At the r²SCAN level, Ca₂AuGa₇ (P-4m2, tetragonal) shows an interband ε2 (3 eV) of 18 and an interband ε2 (5 eV) of 5.9. At the r²SCAN level, ScTa6Sn6 (P6/mmm) shows an interband ε2 (0.5 eV) of 57, an interband ε2 (0.75 eV) of 54, an interband ε2 (1 eV) of 41, an interband ε2 (1.25 eV) of 31, an interband ε2 (1.5 eV) of 30 and an interband ε2 (2 eV) of 19. At the r²SCAN level, NiRhSi2 (P4mm) shows an interband ε2 (0.5 eV) of 3.0, an interband ε2 (0.75 eV) of 7.5, an interband ε2 (1 eV) of 12, an interband ε2 (1.25 eV) of 21, an interband ε2 (1.5 eV) of 17 and an interband ε2 (2 eV) of 21. At the r²SCAN level, HfTi₂SnC (P4/mmm, tetragonal) shows an interband ε2 (0.5 eV) of 59, an interband ε2 (0.75 eV) of 40, an interband ε2 (1 eV) of 29, an interband ε2 (1.25 eV) of 23, an interband ε2 (1.5 eV) of 18 and an interband ε2 (2 eV) of 17. At the r²SCAN level, LaIr₂SnP (P4/nmm, tetragonal) shows an interband ε2 (0.5 eV) of 25, an interband ε2 (0.75 eV) of 23, an interband ε2 (1 eV) of 22, an interband ε2 (1.25 eV) of 26, an interband ε2 (1.5 eV) of 18 and an interband ε2 (2 eV) of 17. At the r²SCAN level, Y₂ScPd₃ (P-3m1, trigonal) shows an interband ε2 (3 eV) of 4.5 and an interband ε2 (5 eV) of 9.8. According to r²SCAN, Ti₂Ni₉Sb (P4/mmm, tetragonal) has an interband ε2 (3 eV) of 19 and an interband ε2 (5 eV) of 7.8. According to r²SCAN, NpZn₃P₃ (P6₃/mmc, hexagonal) has an interband ε2 (3 eV) of 15 and an interband ε2 (5 eV) of 13. According to r2SCAN+rVV10, Sn₂SbTe (R-3m, rhombohedral) has an interband ε2 (3 eV) of 9.9 and an interband ε2 (5 eV) of 2.1. At the r²SCAN level, Sc₅Zr₄Zn (P4/mmm, tetragonal) shows an interband ε2 (3 eV) of 13 and an interband ε2 (5 eV) of 5.7. At the r²SCAN level, Y₅Ir₂Ag₂ (Cmce, orthorhombic) shows an interband ε2 (3 eV) of 9.3 and an interband ε2 (5 eV) of 4.8. According to r²SCAN, Sr₂PdSi₃ (P6/mmm, hexagonal) has an interband ε2 (0.5 eV) of 32, an interband ε2 (0.75 eV) of 18, an interband ε2 (1 eV) of 17, an interband ε2 (1.25 eV) of 11, an interband ε2 (1.5 eV) of 11 and an interband ε2 (2 eV) of 9.0.